K1 O5 Pd1 Re1 in #74 by r2SCAN -> net moment 0.0 μB/atom
Ac1 La1 Ni2 O5 in #123 by r²SCAN+U+rVV10 -> net moment 0.0 μB/atom
Cs3 Cu1 F5 in #15 by r2SCAN (remark: the magnetic order is undecided) -> net moment 0.1 μB/atom
Ba2 Br6 Sn1 in #164 by r²SCAN+rVV10 -> net moment 0.0 μB/atom
Ca1 O4 Tc1 in #88 by r2SCAN -> net moment 0.0 μB/atom
CuAl2AsSe2 in I-4m2 by r2SCAN -> net moment 0.0 μB/atom
RbKNa4As2 in R-3m by r2SCAN -> net moment 0.0 μB/atom
As1 Cd1 Rb1 in #129 by HSEsol -> net moment 0.0 μB/atom